DFT results

formula  symmetry  theory  CBM effective mass [m_e]
At3 Br1 Hg2  Cm  rVV10  0.22